Crystal & Symmetry & Theory & CBM effective mass [m0] \\
\hline
Sr3Sn2O7 & Cmcm & DFT (r2SCAN) & 0.42 \\
CaBi2PtO6 & R3 & DFT (r2SCAN) & 0.79 \\
KAg2RhCl6 & R-3 & r2SCAN+rVV10 & 9.00 \\
Cs2NaUBr6 & Fm-3m & r2SCAN+U & 4.00 \\
BaHo2NiO5 & Immm & r2SCAN+U & 0.76 \\
demicheleite-(Cl) (BiSCl) & Pnma & r2SCAN+rVV10 & 0.67 \\
CsBiMgI6 & P312 & r2SCAN+rVV10 & 1.50 \\
LiCrSnS4 & Imma & DFT (r2SCAN) & 0.49 \\
SrBiCuOSe2 & P21/m & DFT (r2SCAN) & 0.44 \\
Co2PaUO8 & I-4m2 & r2SCAN+U & 3.70 \\
ordered Cs0.5K0.5PbAs & P3m1 & r2SCAN+rVV10 & 0.31 \\
AcS2 & P21/c & r2SCAN+rVV10 & 0.40 \\
C11H11N3O2 & P-1 & r2SCAN+rVV10 & 7.30 \\
Fr2RaP2O6 & R-3m & DFT (r2SCAN) & 0.49 \\
NaPbAlF6 & P-31c & DFT (r2SCAN) & 0.82 \\
K3La2AcSe6 & C2/m & r2SCAN+rVV10 & 0.63 \\